Computed values

Crystal	Space group	Case	Functional	Remark	ΔE_sub [eV]
NbSSe	P-6m2	tantalum at the niobium position (next to 6 S), sublattice concentration 1/8	PBE+D3(BJ)	-	-0.02
HfN2Zr	P-6m2	oxygen at the nitrogen position, sublattice concentration 1/18	SevenNet-0 (machine-learned potential)	-	-1.43
A15 IrMo3	-	cobalt at the iridium position, sublattice concentration 1/8	MACE-MPA-0 (machine-learned potential)	-	0.76
Ba2O6TiZr	Fm-3m	fluorine at the oxygen position, sublattice concentration 1/24	DFT-PBEsol	doubtful	-0.17
HfZrTi2O8	Pmm2	N substituting for O (site 4 of 8), 1 in 16	DFT-PBE	-	5.63
SSnTe	P3m1	arsenic at the sulfur position (site 1 of 2), sublattice concentration 1/8	r2SCAN+rVV10	doubtful: it includes the strain energy of another functional's geometry	1.36
antiperovskite AlCLa3	-	antimony at the aluminum position, sublattice concentration 1/8	DFT-r2SCAN	doubtful: it includes the strain energy of another functional's geometry	-2.57
Se4SnZr	P2/m	antimony at the selenium position (next to 2 Sn and 1 Zr), sublattice concentration 1/16	DFT (LDA)	doubtful: it includes the strain energy of another functional's geometry	1.22
Pb4Se5Sn	R-3m	antimony at the selenium position (site 2 of 3), sublattice concentration 1/20	SevenNet-0 (machine-learned potential)	-	1.30
N2NbTa	Pmma	zirconium at the niobium position, sublattice concentration 1/8	LAK	doubtful: it includes the strain energy of another functional's geometry	-1.09
HfSi8Ti3	C2	gallium at the silicon position (next to 2 Si and 4 Ti), sublattice concentration 1/24	DFT-PBEsol	-	0.09
CdS4Y2	I4_1/amd	bismuth at the cadmium position, sublattice concentration 1/4	DFT-r2SCAN	-	2.28